a trivalent silicon defect bonded to three oxygen atoms near the SiO₂/Si(110) interface in model 2 (3.5 Å into the amorphous SiO2 from interface 1, total charge 0, reaction: Si• + H2 → Si-H + H) was studied in RPBE (remark: one path at one site in one model; the same calculation in HSE06 missed its lab check), where its energy of the initial state relative to the neutral dangling bond alone and H2 in the gas equals 0.34 eV, its energy of the transition state relative to the neutral dangling bond alone and H2 in the gas equals 1.09 eV, its energy of the final state relative to the neutral dangling bond alone and H2 in the gas equals 0.92 eV and its reaction energy from separated reactants to separated products equals 0.71 eV.